Calculated properties

Crystal & Symmetry & System & Functional & Remark & Result \\
\hline
B1 SSc & - & r²SCAN geometry & LAK + Boltzmann transport with a constant relaxation time & the same calculation in r2SCAN missed its lab check on Hall coefficients for a constant mean free path & weak-field ordinary Hall coefficient at 295 K -1.78 ×10⁻¹⁰ m³/C \\
LaRhSi & P213 & r2SCAN structure & r2SCAN with spin–orbit coupling + Boltzmann transport with a constant relaxation time & the same calculation in r2SCAN missed its lab check on Hall coefficients for a constant mean free path & weak-field ordinary Hall coefficient at 295 K 10.2 ×10⁻¹⁰ m³/C \\
IrSiTa & Pnma, No. 62 & r2SCAN-relaxed structure, b < a < c & PBEsol + Boltzmann transport with a constant relaxation time & the same calculation in r2SCAN missed its lab check on Hall coefficients for a constant mean free path; a component's sign depends on the scattering that is assumed & low-field Hall coefficient R_0 for H ∥ a at T = 295 K -4.55 ×10⁻¹⁰ m³/C; ordinary Hall coefficient R_0 at 295 K in a weak field parallel to b (negative for electron-like carriers) 0.759 ×10⁻¹⁰ m³/C; ordinary weak-field Hall coefficient at 295 K with the field along the c axis (negative for electron-like carriers) -19.1 ×10⁻¹⁰ m³/C; direction-averaged initial slope dρ_H/dB of the ordinary Hall resistivity at 295 K (negative if electron-like) -7.63 ×10⁻¹⁰ m³/C \\
B2Nb2Os & P4/mnc, No. 128 & r²SCAN geometry & PBEsol + Boltzmann transport with a constant mean free path & the same calculation in r2SCAN missed its lab check & low-field Hall coefficient R_0 for H ∥ a at T = 295 K 4.58 ×10⁻¹⁰ m³/C; ordinary weak-field Hall coefficient at 295 K with the field along the c axis (negative for electron-like carriers) -4.35 ×10⁻¹⁰ m³/C; direction-averaged initial slope dρ_H/dB of the ordinary Hall resistivity at 295 K (negative if electron-like) 1.60 ×10⁻¹⁰ m³/C \\